Relaxed structures from a DFT study of interstitial O near the interface of monoclinic HfO2(001) on amorphous SiO2

They can include metastable forms and reference structures, such as a clean host or a free molecule. Learned potentials proposed many of the starting structures, and made any amorphous part.

A periodic cell (Hf50O179Si39), relaxed in r2SCAN:
268
Lattice="11.4649 0 0 0.1224 11.5557 0 0 0 26.6217" pbc="T T T"
O 0.529 4.074 0.045
O 10.49 1.829 0.099
O 2.878 8.635 0.085
O 7.938 8.838 0.113
O 3.447 11.315 0.078
O 1.163 6.725 0.192
O 6.154 4.157 0.293
O 2.776 2.291 0.501
O 9.649 5.293 0.529
O 0.586 9.307 0.506
O 7.449 0.25 0.618
O 5.457 7.012 0.749
Hf 5.673 11.402 0.696
Hf 3.547 6.777 0.954
Hf 9.996 9.013 0.979
Hf 0.779 2.228 1.218
Hf 7.76 4.487 1.236
Hf 9.121 0.781 1.4
Hf 4.729 3.188 1.381
Hf 2.409 10.095 1.542
Hf 0.134 5.577 1.579
O 3.616 4.892 1.742
Hf 6.827 7.98 1.677
O 1.193 0.311 1.767
O 8.313 2.684 1.803
O 5.867 9.724 1.889
O 10.635 7.351 1.998
O 5.478 1.443 2.357
O 10.132 10.685 2.395
O 0.917 3.769 2.536
O 7.752 6.159 2.458
O 3.297 8.355 2.557
O 10.817 1.742 2.738
O 8.619 8.663 2.725
O 6.3 4.016 2.817
O 1.69 6.271 2.801
O 3.868 10.966 2.76
O 3.548 2.85 3.222
O 10.334 5.112 3.23
O 8.143 0.554 3.281
O 1.248 9.733 3.257
O 5.892 7.575 3.492
Hf 0.219 0 3.653
Hf 7.151 2.293 3.687
Hf 2.624 4.615 3.69
Hf 9.502 6.968 3.714
Hf 4.845 9.35 3.742
Hf 3.98 1.052 4.023
Hf 1.778 7.931 4.117
Hf 8.675 10.299 4.099
Hf 10.864 3.349 4.154
Hf 6.329 5.684 4.171
O 1.944 0.78 4.4
O 8.861 3.031 4.505
O 4.33 5.385 4.464
O 6.664 10.022 4.457
O 11.235 7.55 4.56
O 5.874 1.313 5.029
O 10.556 10.551 5.045
O 1.316 3.634 5.091
O 8.231 5.926 5.113
O 3.653 8.245 5.145
O 11.159 1.466 5.339
O 4.383 10.726 5.337
O 6.61 3.78 5.383
O 2.068 6.076 5.397
O 8.962 8.386 5.38
O 3.602 2.046 5.893
O 1.366 8.985 5.889
O 8.287 11.3 5.926
O 10.503 4.378 5.958
O 5.965 6.591 6.047
Hf 1.6 1.734 6.284
Hf 10.863 8.618 6.345
Hf 6.289 10.951 6.298
Hf 8.486 4.053 6.352
Hf 3.935 6.348 6.362
Hf 9.913 0.411 6.716
Hf 5.328 2.739 6.711
Hf 3.11 9.65 6.727
Hf 0.781 5.059 6.779
Hf 7.708 7.344 6.794
O 2.151 11.448 7.039
O 8.988 2.235 7.14
O 4.386 4.527 7.128
O 6.726 9.123 7.106
O 11.33 6.857 7.233
O 6.222 1.038 7.656
O 1.652 3.344 7.7
O 4.008 7.95 7.749
O 10.886 10.27 7.652
O 8.58 5.649 7.766
O 4.783 10.512 7.931
O 0.108 1.276 7.957
O 7.027 3.617 7.996
O 2.452 5.895 8.008
O 9.358 8.189 8.049
O 1.985 9.282 8.447
O 8.828 0.073 8.523
O 4.28 2.416 8.524
O 11.163 4.71 8.623
O 6.673 7.037 8.681
Hf 7.923 1.87 8.91
Hf 1.103 11.097 8.876
Hf 3.345 4.204 8.966
Hf 5.662 8.806 8.956
Hf 10.256 6.526 9.085
Hf 4.718 0.588 9.282
Hf 0.165 2.894 9.367
Hf 7.111 5.212 9.434
Hf 2.512 7.536 9.408
Hf 9.377 9.823 9.373
O 2.719 0.241 9.671
O 7.386 9.53 9.744
O 9.646 2.424 9.889
O 5.12 4.874 9.855
O 0.53 7.127 9.924
O 11.262 10.133 10.23
O 6.592 0.848 10.256
O 2.028 3.18 10.285
O 8.981 5.392 10.401
O 4.443 7.717 10.364
O 7.352 3.3 10.541
O 5.12 10.24 10.532
O 0.476 0.997 10.553
O 2.859 5.59 10.597
O 9.702 7.947 10.763
O 2.144 8.864 10.943
O 4.326 1.657 11.053
O 8.949 10.979 11.133
O 11.258 3.866 11.26
Hf 2.334 1.255 11.501
O 6.734 6.136 11.518
Hf 9.225 3.649 11.596
Hf 4.715 5.94 11.63
Hf 7.037 10.464 11.616
Hf 0.173 8.331 11.74
Hf 10.597 0.023 11.814
Hf 6.132 2.222 11.79
Hf 3.782 9.495 11.925
Hf 1.559 4.621 12.021
O 1.473 6.792 12.44
Hf 8.438 7.056 12.368
O 7.542 8.783 12.401
O 3.046 11.232 12.395
O 5.011 3.872 12.503
O 9.626 1.67 12.821
O 2.538 2.91 12.841
O 10.962 9.923 12.765
O 7.189 0.689 12.884
O 4.051 7.693 12.96
O 7.607 3.102 13.062
O 9.373 4.987 13.079
O 5.443 10.505 13.108
O 0.655 0.719 13.188
O 10.534 7.126 13.214
O 1.857 9.072 13.174
O 3.277 5.434 13.268
Si 3.989 3.123 13.545
Si 2.682 6.954 13.528
O 4.76 1.608 13.618
Si 8.226 1.724 13.655
O 0.487 4.794 13.665
Si 10.612 5.618 13.939
Si 4.995 0.055 14.239
O 8.095 6.941 14.364
O 1.583 9.833 14.375
Si 0.708 11.385 14.493
O 3.861 3.531 15.061
O 2.249 7.359 15.077
O 3.879 11.026 15.084
O 10.712 11.058 15.11
O 8.168 1.675 15.28
O 6.085 0.245 15.409
O 10.414 5.403 15.543
O 8.901 9.147 15.591
Si 1.572 8.69 15.673
O 1.458 0.339 15.768
Si 8.211 7.665 15.775
O 11.471 8.663 15.973
Si 10.285 9.797 16.051
Si 6.857 1.382 16.241
Si 2.887 11.098 16.333
O 5.967 2.736 16.448
O 6.748 7.818 16.425
Si 4.576 3.584 16.491
O 2.425 9.565 16.729
O 4.765 5.155 16.795
O 9.046 6.931 16.991
Si 10.263 5.875 17.076
O 3.491 2.962 17.509
O 10.22 10.341 17.548
O 3.395 0.309 17.587
O 0.174 6.59 17.564
O 7.189 0.779 17.705
O 4.558 7.715 17.669
Si 6.076 8.311 17.791
Si 4.2 6.15 17.944
O 6.317 9.898 17.857
O 2.619 5.997 18.134
O 10.024 4.718 18.231
Si 3.055 1.691 18.385
O 1.478 1.685 18.705
Si 7.008 11.083 18.719
Si 1.207 6.391 18.786
Si 10.036 10.601 19.12
O 6.648 7.704 19.197
O 4.972 5.669 19.278
O 8.437 10.694 19.402
O 10.706 0.394 19.498
O 1.345 7.763 19.61
O 3.96 1.746 19.703
Si 10.71 4.411 19.701
O 0.651 5.22 19.746
Si 0.368 1.483 19.875
O 5.905 11.377 19.86
O 11.022 2.863 19.993
O 10.734 9.394 19.95
Si 6.143 6.441 20.073
O 7.386 5.462 20.331
Si 0.73 8.943 20.504
O 1.802 10.169 20.458
Si 4.808 0.798 20.693
O 9.797 4.885 20.95
O 1.174 1.036 21.23
O 5.849 1.722 21.498
O 5.472 6.833 21.504
O 3.668 0.016 21.576
Si 8.326 5.024 21.572
Si 2.185 11.267 21.608
O 5.224 4.199 21.981
O 0.574 8.479 22.05
O 7.753 3.598 22.154
Si 6.25 3.005 22.373
Si 5.03 5.699 22.576
O 8.286 6.196 22.713
O 1.703 10.621 23.036
O 3.534 5.827 23.105
Si 0.745 9.331 23.415
O 6.057 2.47 23.898
O 5.993 5.814 23.872
O 10.764 9.796 23.944
Si 7.379 6.599 24.015
O 10.122 0.686 24.322
O 7.093 8.16 24.269
O 11.227 2.973 24.409
O 1.698 4.669 24.352
O 8.27 10.402 24.496
O 3.528 1.424 24.578
Si 3.207 5.168 24.561
O 1.338 8.399 24.59
O 10.696 5.49 24.75
Si 9.799 10.753 24.8
Si 4.804 2.424 24.899
O 4.135 3.884 24.925
Si 0.321 4.348 25.059
Si 11.086 1.599 25.2
O 8.133 6.019 25.332
Si 7.262 9.411 25.305
O 1.122 1.054 25.655
O 3.441 6.215 25.709
O 5.931 10.197 25.723
Si 9.684 6.209 25.781
Si 2.755 1.084 25.968
O 10.135 7.721 25.998
Si 1.378 8.209 26.191
O 5.215 1.824 26.367
O 9.971 10.757 26.417

A periodic cell (Hf50O179Si39, charge +1, net moment 1 μB), relaxed in r2SCAN:
268
Lattice="11.4649 0 0 0.1224 11.5557 0 0 0 26.6217" pbc="T T T"
O 0.534 4.075 0.048
O 10.486 1.834 0.098
O 2.882 8.639 0.101
O 7.934 8.838 0.115
O 3.442 11.311 0.097
O 1.175 6.729 0.205
O 6.132 4.155 0.295
O 2.778 2.284 0.519
O 9.647 5.288 0.539
O 0.588 9.303 0.523
O 7.449 0.241 0.631
Hf 5.675 11.397 0.674
O 5.458 6.993 0.769
Hf 3.543 6.772 0.943
Hf 9.992 9.012 0.971
Hf 0.775 2.227 1.212
Hf 7.746 4.49 1.224
Hf 9.124 0.782 1.395
Hf 4.714 3.186 1.379
Hf 0.131 5.58 1.576
Hf 2.403 10.093 1.556
O 3.59 4.888 1.749
Hf 6.819 7.99 1.673
O 1.181 0.303 1.78
O 8.294 2.683 1.797
O 5.836 9.72 1.887
O 10.627 7.351 2.003
O 5.468 1.444 2.367
O 10.131 10.686 2.409
O 0.911 3.767 2.541
O 7.748 6.16 2.459
O 3.284 8.348 2.579
O 10.806 1.746 2.732
O 8.61 8.669 2.724
O 6.29 4.023 2.813
O 1.667 6.276 2.828
O 3.85 10.963 2.792
O 3.549 2.852 3.249
O 10.335 5.117 3.243
O 8.146 0.556 3.292
O 1.256 9.737 3.307
O 5.896 7.582 3.506
Hf 7.135 2.287 3.667
Hf 2.612 4.615 3.689
Hf 9.491 6.966 3.703
Hf 4.828 9.341 3.746
Hf 0.327 11.554 3.651
Hf 3.97 1.048 4.028
Hf 10.852 3.345 4.14
Hf 1.766 7.923 4.138
Hf 8.666 10.295 4.093
Hf 6.32 5.684 4.157
O 1.931 0.796 4.404
O 8.846 3.042 4.492
O 4.317 5.401 4.461
O 6.648 10.037 4.452
O 11.219 7.574 4.565
O 5.864 1.305 5.037
O 1.303 3.619 5.105
O 8.217 5.919 5.116
O 10.55 10.532 5.064
O 3.645 8.239 5.171
O 11.135 1.454 5.327
O 6.59 3.776 5.375
O 2.053 6.06 5.412
O 8.931 8.378 5.374
O 4.36 10.706 5.368
O 3.594 2.008 5.938
O 8.279 11.273 5.944
O 10.49 4.359 5.965
O 1.371 8.908 6
O 5.954 6.573 6.059
Hf 1.583 1.722 6.273
Hf 8.472 4.048 6.329
Hf 10.835 8.614 6.344
Hf 6.279 10.946 6.29
Hf 3.927 6.351 6.352
Hf 9.902 0.407 6.704
Hf 5.327 2.74 6.697
Hf 0.762 5.046 6.769
Hf 7.692 7.341 6.78
Hf 3.113 9.645 6.76
O 2.077 11.395 7.014
O 8.948 2.218 7.113
O 4.349 4.518 7.119
O 6.686 9.103 7.102
O 11.284 6.831 7.216
O 6.215 1.035 7.658
O 1.656 3.341 7.719
O 10.892 10.268 7.677
O 8.562 5.646 7.77
O 3.994 7.927 7.78
O 0.085 1.3 7.929
O 4.777 10.511 7.95
O 7.013 3.624 7.986
O 2.432 5.895 8.027
O 9.339 8.202 8.032
O 8.844 0.086 8.54
O 4.343 2.458 8.561
O 11.148 4.703 8.624
O 6.668 7.036 8.709
O 2.091 9.333 8.666
Hf 7.908 1.87 8.894
Hf 3.331 4.185 8.941
Hf 1.073 11.123 8.871
Hf 10.21 6.505 9.049
Hf 5.656 8.795 8.953
Hf 4.726 0.601 9.259
Hf 0.138 2.887 9.346
Hf 7.104 5.191 9.422
Hf 2.485 7.473 9.413
Hf 9.38 9.832 9.367
O 2.7 0.422 9.53
O 7.369 9.575 9.72
O 9.625 2.479 9.842
O 5.082 4.912 9.851
O 0.49 7.105 9.892
O 11.29 10.082 10.246
O 6.601 0.826 10.262
O 2.033 3.135 10.308
O 8.957 5.376 10.413
O 4.42 7.738 10.426
O 0.411 1.007 10.509
O 7.318 3.289 10.532
O 5.082 10.239 10.548
O 2.8 5.574 10.625
O 9.631 7.923 10.72
O 4.322 1.577 11.08
O 8.989 10.939 11.159
O 11.278 3.841 11.284
O 2.097 8.489 11.252
Hf 2.3 1.28 11.405
O 6.702 6.086 11.545
Hf 9.219 3.621 11.591
Hf 4.712 5.916 11.616
Hf 7.073 10.468 11.607
Hf 11.46 8.265 11.707
O 2.193 10.725 11.733
Hf 6.141 2.189 11.798
Hf 10.784 11.524 11.872
Hf 1.587 4.552 12.013
Hf 3.862 9.494 11.957
Hf 8.372 7.018 12.386
O 7.489 8.743 12.357
O 4.983 3.817 12.491
O 1.471 6.975 12.582
O 3.161 11.339 12.665
O 9.635 1.652 12.778
O 2.54 2.871 12.845
O 10.953 9.816 12.765
O 7.213 0.664 12.892
O 7.612 3.073 13.042
O 4.039 7.764 13.048
O 9.401 4.901 13.108
O 5.468 10.476 13.119
O 0.668 0.708 13.191
O 3.287 5.439 13.247
O 10.455 7.083 13.157
O 4.791 1.548 13.647
Si 4.003 3.035 13.559
O 0.563 4.956 13.64
Si 2.759 6.923 13.629
Si 8.259 1.709 13.653
Si 10.593 5.613 13.95
Si 5.09 0.009 14.306
O 1.62 9.872 14.289
O 8.081 6.917 14.361
Si 0.86 11.351 14.515
O 3.873 3.519 15.047
O 2.3 7.432 15.087
O 10.825 11.073 15.113
O 4.01 10.975 15.173
O 8.231 1.703 15.275
O 6.226 0.218 15.408
O 10.435 5.387 15.542
O 8.96 9.142 15.489
Si 1.598 8.83 15.552
O 1.607 0.463 15.726
Si 8.242 7.69 15.757
O 11.508 8.647 15.918
Si 10.342 9.791 16
Si 6.928 1.398 16.253
O 5.999 2.734 16.397
O 6.787 7.873 16.408
Si 2.939 11.126 16.362
Si 4.609 3.589 16.478
O 4.784 5.169 16.749
O 2.407 9.62 16.725
O 9.076 6.945 16.959
Si 10.284 5.881 17.082
O 3.549 2.973 17.515
O 10.191 10.287 17.51
O 3.451 0.323 17.625
O 0.195 6.584 17.56
O 4.596 7.723 17.646
O 7.23 0.811 17.724
Si 6.106 8.335 17.786
Si 4.231 6.159 17.919
O 6.348 9.922 17.863
O 2.653 5.998 18.122
O 10.024 4.726 18.227
Si 3.1 1.711 18.403
O 1.521 1.724 18.702
Si 7.043 11.102 18.731
Si 1.235 6.379 18.776
Si 10.066 10.585 19.081
O 5.023 5.661 19.234
O 6.679 7.71 19.183
O 10.762 0.375 19.416
O 8.473 10.71 19.403
O 1.364 7.732 19.629
O 3.994 1.778 19.729
Si 10.727 4.399 19.691
O 0.678 5.189 19.717
Si 0.39 1.479 19.844
O 10.762 9.385 19.924
O 5.935 11.397 19.865
O 11.015 2.843 19.969
Si 6.172 6.442 20.053
O 7.417 5.471 20.333
Si 0.748 8.928 20.498
O 1.828 10.147 20.459
Si 4.829 0.804 20.705
O 9.824 4.877 20.95
O 1.178 1.019 21.207
O 5.87 1.704 21.536
O 5.478 6.824 21.479
O 3.679 0.015 21.57
Si 8.353 5.021 21.572
Si 2.197 11.259 21.595
O 5.238 4.19 21.973
O 0.571 8.482 22.051
O 7.769 3.6 22.159
Si 6.268 3.005 22.382
Si 5.041 5.694 22.555
O 8.313 6.187 22.723
O 1.71 10.625 23.032
O 3.547 5.819 23.096
Si 0.753 9.335 23.411
O 6.069 2.493 23.917
O 6 5.814 23.856
Si 7.388 6.589 24.01
O 10.776 9.795 23.96
O 10.127 0.689 24.326
O 7.107 8.152 24.268
O 11.244 2.974 24.408
O 1.699 4.695 24.355
O 8.276 10.403 24.502
O 3.533 1.419 24.589
Si 3.215 5.174 24.552
O 1.345 8.407 24.598
O 10.692 5.486 24.759
Si 9.806 10.754 24.801
Si 4.807 2.428 24.902
O 4.121 3.88 24.942
Si 0.327 4.353 25.058
Si 11.089 1.603 25.198
O 8.125 6.011 25.345
Si 7.269 9.405 25.295
O 1.123 1.062 25.677
O 3.454 6.223 25.703
O 5.935 10.191 25.716
Si 9.677 6.202 25.785
Si 2.759 1.082 25.976
O 10.133 7.713 26.009
Si 1.383 8.214 26.194
O 5.213 1.819 26.374
O 9.972 10.761 26.424

A periodic cell (Hf50O179Si39, charge +1, net moment 1 μB), relaxed in r2SCAN:
268
Lattice="11.4649 0 0 0.1224 11.5557 0 0 0 26.6217" pbc="T T T"
O 0.527 4.072 0.043
O 10.483 1.828 0.097
O 2.876 8.633 0.084
O 7.932 8.838 0.114
O 3.439 11.312 0.085
O 1.166 6.723 0.195
O 6.137 4.153 0.299
O 2.773 2.287 0.509
O 9.642 5.287 0.533
O 0.583 9.303 0.504
O 7.443 0.245 0.623
O 5.458 7.003 0.747
Hf 5.669 11.397 0.683
Hf 3.547 6.772 0.935
Hf 9.991 9.01 0.97
Hf 0.773 2.225 1.212
Hf 7.749 4.485 1.231
Hf 9.116 0.78 1.395
Hf 4.715 3.183 1.381
Hf 2.4 10.091 1.539
Hf 0.128 5.575 1.573
O 3.603 4.892 1.748
Hf 6.82 7.981 1.672
O 1.183 0.306 1.772
O 8.299 2.681 1.806
O 5.849 9.718 1.888
O 10.63 7.348 2.002
O 5.467 1.442 2.366
O 10.124 10.683 2.399
O 0.908 3.765 2.537
O 7.745 6.156 2.46
O 3.285 8.348 2.561
O 10.808 1.74 2.738
O 8.61 8.661 2.725
O 6.29 4.016 2.821
O 1.669 6.266 2.815
O 3.852 10.961 2.772
O 3.536 2.845 3.233
O 10.325 5.108 3.232
O 8.136 0.551 3.285
O 1.237 9.727 3.262
O 5.883 7.569 3.494
Hf 0.329 11.549 3.646
Hf 7.137 2.286 3.679
Hf 2.613 4.611 3.686
Hf 9.492 6.96 3.704
Hf 4.831 9.341 3.737
Hf 3.969 1.045 4.023
Hf 10.853 3.345 4.146
Hf 1.766 7.925 4.112
Hf 8.665 10.294 4.09
Hf 6.316 5.679 4.164
O 1.932 0.778 4.409
O 8.849 3.03 4.506
O 4.318 5.381 4.473
O 6.651 10.02 4.455
O 11.223 7.542 4.568
O 5.861 1.303 5.038
O 1.304 3.625 5.098
O 8.216 5.917 5.117
O 10.543 10.54 5.051
O 3.642 8.232 5.155
O 11.142 1.459 5.339
O 4.367 10.713 5.344
O 6.592 3.768 5.389
O 2.056 6.067 5.409
O 8.946 8.375 5.38
O 3.592 2.031 5.916
O 1.355 8.976 5.899
O 8.274 11.291 5.929
O 10.492 4.373 5.965
O 5.955 6.579 6.056
Hf 1.586 1.728 6.277
Hf 8.475 4.047 6.341
Hf 10.85 8.611 6.334
Hf 6.276 10.948 6.286
Hf 3.927 6.342 6.358
Hf 9.897 0.407 6.705
Hf 5.32 2.731 6.712
Hf 3.097 9.639 6.725
Hf 0.769 5.055 6.772
Hf 7.7 7.333 6.783
O 2.133 11.436 7.044
O 8.968 2.227 7.138
O 4.364 4.514 7.138
O 6.707 9.11 7.1
O 11.322 6.855 7.245
O 6.205 1.03 7.665
O 1.643 3.344 7.712
O 10.871 10.265 7.661
O 8.573 5.643 7.774
O 3.999 7.94 7.769
O 4.767 10.506 7.936
O 0.093 1.277 7.953
O 7.014 3.613 7.998
O 2.44 5.897 8.022
O 9.346 8.183 8.046
O 8.823 0.074 8.526
O 1.974 9.272 8.466
O 4.282 2.413 8.571
O 11.154 4.71 8.633
O 6.665 7.027 8.691
Hf 7.903 1.861 8.901
Hf 5.667 8.796 8.935
Hf 1.079 11.088 8.862
Hf 3.326 4.198 8.956
Hf 10.247 6.524 9.079
Hf 4.696 0.565 9.278
Hf 0.133 2.888 9.351
Hf 7.11 5.198 9.423
Hf 2.499 7.527 9.407
Hf 9.378 9.818 9.356
O 2.683 0.249 9.676
O 7.384 9.541 9.721
O 9.622 2.442 9.879
O 5.106 4.877 9.851
O 0.529 7.118 9.946
O 11.266 10.108 10.248
O 6.565 0.839 10.263
O 2.018 3.139 10.297
O 8.972 5.385 10.409
O 4.44 7.722 10.409
O 0.425 0.989 10.546
O 7.326 3.29 10.546
O 5.119 10.22 10.523
O 2.843 5.569 10.615
O 9.692 7.942 10.757
O 2.168 8.859 10.975
O 4.289 1.555 11.113
O 8.94 10.979 11.116
O 11.254 3.849 11.269
Hf 2.261 1.305 11.456
O 6.728 6.105 11.534
Hf 9.211 3.649 11.591
Hf 4.731 5.88 11.63
Hf 7.037 10.46 11.594
Hf 0.156 8.321 11.744
Hf 6.134 2.192 11.804
Hf 10.697 11.528 11.832
Hf 3.865 9.352 11.901
Hf 1.54 4.617 12.028
Hf 8.433 7.051 12.364
O 7.485 8.759 12.364
O 3.142 11.222 12.372
O 4.997 3.836 12.492
O 1.501 6.839 12.499
O 2.522 2.895 12.841
O 10.874 9.868 12.778
O 7.197 0.662 12.89
O 9.656 1.623 12.854
O 7.624 3.062 13.049
O 4.078 7.632 13.005
O 0.766 0.649 13.132
O 9.358 4.972 13.091
O 1.884 9.332 13.079
O 5.419 10.505 13.092
O 10.532 7.101 13.179
O 3.272 5.369 13.293
O 4.773 1.599 13.632
Si 3.975 3.1 13.555
Si 2.719 6.88 13.566
Si 8.244 1.691 13.665
O 0.481 4.802 13.667
Si 10.595 5.614 13.945
Si 5.013 0.049 14.253
O 8.131 6.986 14.357
O 1.593 9.912 14.374
Si 0.763 11.463 14.534
O 2.268 7.431 15.047
O 3.835 3.49 15.073
O 3.883 11.034 15.084
O 10.754 11.135 15.098
O 8.176 1.661 15.287
O 6.107 0.225 15.414
O 10.412 5.42 15.547
O 8.917 9.215 15.555
Si 1.58 8.746 15.658
O 1.51 0.441 15.785
Si 8.245 7.723 15.765
O 11.477 8.717 15.934
Si 10.299 9.861 16.03
Si 6.862 1.378 16.25
O 5.97 2.734 16.421
O 6.781 7.854 16.413
Si 2.916 11.147 16.353
Si 4.582 3.586 16.491
O 4.766 5.168 16.745
O 2.412 9.622 16.726
O 9.1 7.009 16.975
Si 10.289 5.92 17.078
O 3.521 2.99 17.545
O 0.219 6.619 17.535
O 10.239 10.398 17.526
O 3.45 0.341 17.596
O 4.586 7.719 17.647
O 7.183 0.791 17.718
Si 6.101 8.32 17.788
Si 4.228 6.153 17.921
O 6.33 9.908 17.865
O 2.648 6.01 18.127
O 10.035 4.777 18.237
Si 3.091 1.712 18.416
O 1.512 1.682 18.716
Si 7.018 11.089 18.734
Si 1.238 6.418 18.776
Si 10.057 10.628 19.11
O 5.021 5.65 19.232
O 6.671 7.699 19.186
O 8.458 10.707 19.394
O 10.723 0.419 19.501
O 1.379 7.793 19.592
O 3.993 1.758 19.731
Si 10.73 4.443 19.703
O 0.666 5.259 19.738
Si 0.389 1.504 19.881
O 10.76 9.409 19.914
O 5.918 11.372 19.879
O 11.053 2.892 19.966
Si 6.166 6.431 20.058
O 7.412 5.461 20.334
Si 0.75 8.964 20.491
O 1.816 10.196 20.459
Si 4.83 0.797 20.72
O 9.82 4.893 20.962
O 1.186 1.058 21.241
O 5.883 1.706 21.524
O 5.466 6.816 21.477
O 3.679 0.027 21.596
Si 8.346 5.026 21.581
Si 2.193 11.285 21.619
O 5.239 4.186 21.972
O 0.578 8.496 22.034
O 7.772 3.602 22.167
Si 6.271 3.003 22.385
Si 5.033 5.688 22.558
O 8.297 6.199 22.72
O 1.701 10.631 23.041
O 3.537 5.809 23.088
Si 0.745 9.336 23.409
O 6.065 2.482 23.913
O 5.991 5.814 23.857
O 10.763 9.792 23.944
Si 7.377 6.595 24.014
O 10.122 0.684 24.321
O 1.692 4.681 24.349
O 7.091 8.156 24.27
O 11.229 2.971 24.405
Si 3.206 5.165 24.548
O 8.268 10.401 24.497
O 3.529 1.419 24.581
O 1.335 8.398 24.585
O 10.686 5.484 24.753
Si 9.798 10.75 24.797
Si 4.804 2.424 24.901
O 4.123 3.878 24.931
Si 0.318 4.347 25.055
Si 11.083 1.599 25.197
O 8.121 6.012 25.339
Si 7.26 9.408 25.299
O 1.119 1.058 25.665
O 3.444 6.217 25.695
O 5.928 10.193 25.72
Si 9.673 6.201 25.781
Si 2.753 1.083 25.969
O 10.128 7.712 26.003
Si 1.376 8.207 26.184
O 5.208 1.819 26.372
O 9.967 10.755 26.417
